Computed values

| Crystal | System | Method | Remark | ¹⁷O quadrupole coupling constant (C_Q) [MHz] | EFG asymmetry parameter η |
|---|---|---|---|---|---|
| underdense amorphous InGaZnO₄ of density 5.53 g/cm³ | O atom (bonded to 2 In and 2 Zn; 2.96 Å from the defect) at interstitial H (charge -1; as a hydroxyl; nearest metals Ga at 2.6 Å, Ga at 2.7 Å, Zn at 2.8 Å, In at 2.9 Å and In at 3.0 Å) | r2SCAN | such values missed their lab check; a learned potential made the glass; metals trap two of the electrons, and in HSE06 such forms are almost never as stable as charge +1; includes a lasting rearrangement of the glass | 2.35 | 0.75 |